Computed values

RhSn2 (Fm-3m) by DFT (LDA) => density of states within about 0.2 eV of the Fermi level 0.404 states/eV per atom, mean Fermi velocity 8.166 10⁵ m/s